DFT results

Within DFT (r2SCAN), Ca$_{4}$N$_{3}$ (I$\bar{4}$3d, cubic) is found to have an average volume per atom of 15.4 Å3/atom. AuThN (I4$_{1}$/amd, tetragonal) was studied in DFT (r2SCAN), where its average volume per atom equals 21.4 Å3/atom. tetragonal cesium azide (I4/mcm, tetragonal) was studied in r2SCAN+rVV10, where its rigidity modulus equals 5 GPa and its Young's modulus equals 13 GPa. Within r2SCAN+D4, GeAs (P63mc) is found to have an enthalpy of formation of 0.05 eV atom⁻¹. Within DFT (r2SCAN), Chevrel-phase lanthanum molybdenum sulfide is found to have a ρ$_{calc}$ of 5.71 g/cm3, a ΔE vs. competing phases of -62 meV per atom, an atomization energy per atom of 5.21 eV atom⁻¹ and a density of states at the Fermi energy of 0.46 per eV per atom. Within DFT (r2SCAN), rhombohedral trinickel diselenide is found to have an enthalpy of formation of -0.29 eV atom⁻¹. Experimentally, it has a formation enthalpy of -179.5 kJ/mol (298.15 K, direct reaction calorimetry). LaAu$_{2}$Al (Cmcm, orthorhombic) was studied in DFT (PBE), where its magnetic moment equals 0.00 μB per atom. Y$_{2}$Mn$_{3}$N$_{4}$ (P$\bar{1}$, triclinic) was studied in DFT (r2SCAN), where its average volume per atom equals 13.0 Å3/atom. Within r2SCAN+rVV10, BaMg$_{5}$P$_{4}$ (P2/c, monoclinic) is found to have a magnetic moment of 0.00 μB per atom. Ca$_{3}$Fe$_{5}$O$_{12}$ (R3, rhombohedral) was studied in r2SCAN+U, where its magnetic moment equals 0.60 μB per atom. RbVO3 (Pbcm) was studied in r2SCAN+rVV10, where its enthalpy of formation equals -2.57 eV atom⁻¹. Within r2SCAN+rVV10, Na$_{2}$LiAlAs$_{2}$ (Ibam, orthorhombic) is found to have a magnetic moment of 0.00 μB per atom.